First-principles data

Task: estimate the PET-MAD-S 1.6 (machine-learned potential) result for La3Bi7 (space group Cmmm).
Answer: volume 31.8 Å³ per atom